Simulation summary

- hexagonal AuMg3 (0001) surface (P63/mmc), 4.3 Å thick film: PBE average nearest-neighbour interatomic distance 2.768 Å, film thickness t from the outermost nuclear positions 2.819 Å, shortest interatomic contact 2.717 Å